Calculated properties

According to DD-r2SCAN, Sn on Hf's site next to Ta on Hf's site in monoclinic HfO2 (P21/c) (net spin 1 μB at charge 0 and 0 μB at charge -1) (remark: one charge is never the lowest (negative U)) has a generalised configuration coordinate offset ΔQ between the 0 and -1 charge states of 2.00 amu^½ Å and a maximum atomic displacement between charge states 0 and -1 of 0.18 Å.

According to r2SCAN, a C atom occupying an O lattice site (CO) in wurtzite ZnO (spin magnetic moments of 1 and 0 μB in charge states +3 and +2, respectively, metastable in charge state +3) (remark: one charge is never the lowest (negative U)) has a generalised configuration coordinate offset ΔQ between the +3 and +2 charge states of 6.14 amu^½ Å and a maximum atomic displacement between charge states +3 and +2 of 0.41 Å.

According to HSE06, interstitial O near the interface of HfO2/SiO2 on Si(110) (1.6 Å into the amorphous HfO2 from interface 3, the second interface of SiO2 with HfO2, bonded to 2 Hf + 1 O at charge 0, bonded to 3 Hf at charge -2) (remark: one site in one model; a metastable level; its depth differs with its charge; this method missed its lab check; includes rebonding) has a mass-weighted structural difference between the equilibrium geometries in charge states 0 and -1 of 13.4 amu^½ Å.

At the HSE06 level, oxygen interstitial close to the amorphous ZrO₂/amorphous Al₂O₃ interface (on the amorphous ZrO₂ side of interface 1 at 5.3 Å, 1 O + 2 Zr neighbours in the +2 state and 3 Zr in the -2 state) (remark: one site in one model; a metastable level; not converged with the cell's size; its depth differs with its charge; this method missed its lab check; includes rebonding) shows a mass-weighted structural difference between the equilibrium geometries in charge states 0 and -1 of 24.2 amu^½ Å.